At the PET-OMAD-S (machine-learned potential) level, vanadium nitride (P6₃/mmc) shows a formation energy of -1.30 eV/atom. Experiment gives VN (fcc, Fm-3m) a formation enthalpy of -217.1 kJ/mol.

At the PBEsol level, Zn₂SnSiO₆ (R3) shows a formation energy of -1.91 eV/atom.

According to PET-OMat-S (machine-learned potential), ordered K₀.₇₅Na₀.₂₅Hg₂ (P3m1) has a formation energy of -0.24 eV/atom.

At the RPBE level, ordered Ta₀.₅Nb₀.₅C (P4/mmm) shows a formation energy of -0.65 eV/atom.

According to PBEsol, SbSe₂F (P4₂/mmc) has a formation energy of -0.13 eV/atom.

According to PET-OMat-S (machine-learned potential), NbMoIrAg (Pmm2) has a formation energy of 0.06 eV/atom.

At the PBE+D3(BJ) level, ordered GaSe₀.₇₅S₀.₂₅ (P6̄m2) shows a formation energy of -0.59 eV/atom.

At the PET-OMat-S (machine-learned potential) level, CoPdNiSi6 (Imm2) shows a formation energy of -0.35 eV/atom.

At the vdW-DF2 level, Zn₃Sb₂O₈ (C2/c) (remark: doubtful: it includes the strain energy of another functional's geometry) shows a formation energy of -1.32 eV/atom.

At the r2SCAN+D3(BJ) level, ordered AlSe₀.₇₅S₀.₂₅ (P3m1) shows a formation energy of -0.86 eV/atom.

According to MACE-MPA-0 (machine-learned potential), Sr2H3NO6 (P-62m) has a formation energy of -1.73 eV/atom.

According to optB88-vdW, FeCo6Ni5 (P3m1) (remark: doubtful: it includes the strain energy of another functional's geometry) has a formation energy of 0.00 eV/atom.